Calculated properties

With PBEsol, we obtain for trigonal ZnMg2O3 (space group P3m1) (at 6 gigapascals) (remark: without LO-TO splitting) a highest optical phonon frequency at Γ of 657 1/cm.
With HSE06, we obtain for hexagonal Al3Ru3W2 (space group P-6m2) (using the W2Ru3Ir3 cell parameters) an electronic density of states near the Fermi level (within about 0.2 eV) of 0.418 states/eV per atom.